Calculated properties

Q: What does r2SCAN give for ordered NiGa0.25Al0.75 (R3, no. 146)?
A: The formation energy is -0.58 eV/atom.

Task: estimate the r2SCAN result for Pd4SrSi2 (P42/mnm, no. 136).
Answer: formation energy -0.71 eV/atom